Computed values

## TiSi (space group Pnma)
r²SCAN results
bulk modulus: 155 GPa

## cubic gold (Au) (space group Fm$\bar{3}$m, no. 225)
r²SCAN results
bulk modulus: 154 GPa
measured: bulk modulus = 173 GPa (fcc)